* α-NbO2 in I41/a, neutral Nb vacancy (site 2 of 2), 48-atom cell: TASK calculated ε(lowest unoccupied) − ε(highest occupied) 0.000 eV
* indium gallium aluminum nitride (In3GaAl3N7) in Cm, neutral interstitial N, 42-atom supercell: DFT (LDA) calculated ε(lowest unoccupied) − ε(highest occupied) 0.244 eV
* rhombohedral BiBaO3, Ir atom occupying a Bi lattice site (site 2 of 2), 1-in-8 replacement: DFT-r2SCAN calculated ε(lowest unoccupied) − ε(highest occupied) 0.000 eV
* Al3Ga3As2Sb4 in Pmm2, C atom occupying an As lattice site, 1-in-8 replacement: DFT-PBEsol calculated ε(lowest unoccupied) − ε(highest occupied) 0.000 eV